We ran DFT (r2SCAN) on the (001) surface of ScGe in Cmcm and found that its surface energy per unit area is 1.26 J/m2.
When a (110)-oriented GdHO surface in F-43m is calculated with DFT (r2SCAN), the surface energy per unit area is 1.05 J/m2.
We ran DFT (r2SCAN) on the (001) surface of NiGa16TiSn6O40 in P1 (no spin) (remark: may be polar) and found that its surface energy per unit area is 1.07 J/m2.
When a (110)-oriented Li<sub>5</sub>AuO<sub>4</sub> surface in C2/m is calculated with DFT (r2SCAN), the surface energy per unit area is 0.57 J/m2.
We ran r²SCAN+rVV10 on a (10-10)-oriented GaAl<sub>3</sub>Te<sub>5</sub> surface in R32 and found that its surface energy per unit area is 0.30 J/m2.
When a (0001)-oriented VPt<sub>2</sub>N surface in R3m is calculated with DFT (r2SCAN), the surface energy per unit area is 0.77 J/m2.
We ran DFT (r2SCAN) on a (10-11)-oriented BaCa<sub>7</sub>Mn<sub>15</sub>BeP<sub>16</sub> surface in P3m1 (remark: may be polar) and found that its surface energy per unit area is 0.84 J/m2.
When the (0001) surface of KHf2N3 in P-3m1 is calculated with DFT (r2SCAN) (remark: may be polar), the surface energy per unit area is 2.10 J/m2.
We ran DFT (r2SCAN) on a (001)-oriented Hf<sub>3</sub>Co<sub>2</sub>CuInSb<sub>2</sub> surface in Imm2 (NSP calculation) (remark: may be polar) and found that its surface energy per unit area is 2.02 J/m2.
When the (0001) surface of Al2V4O9 in P-3c1 is calculated with DFT (r2SCAN), the surface energy per unit area is 1.59 J/m2.
When a (0001)-oriented ThAl<sub>3</sub> surface in P6<sub>3</sub>/mmc is calculated with DFT (r2SCAN), the surface energy per unit area is 1.31 J/m2.
We ran DFT (r2SCAN) on a (111)-oriented TiFeCo<sub>2</sub> surface in P4/mmm and found that its surface energy per unit area is 2.71 J/m2.